- LiSrN (#131): PBEsol+D3(BJ) heat of formation -0.68 eV atom⁻¹
- Hf3ZrCN3 (#107): DFT (LDA) (remark: doubtful: it includes the strain energy of another functional's geometry) heat of formation -1.94 eV atom⁻¹
- Ti3Si (#63): DFT-r2SCAN heat of formation -0.49 eV atom⁻¹
- PdAlO2 (#166): DFT-r2SCAN heat of formation -2.23 eV atom⁻¹